At the PBEsol level, Ba2SrSi3O9 in R-3m, no. 166 shows a volume of 11.5 A^3/atom.
According to HSE06, Y2Sc3SiTe5 in C2/m, no. 12 has a density of electronic states g(E) within roughly 0.4 eV on either side of the Fermi level of 0.245 states/eV per atom.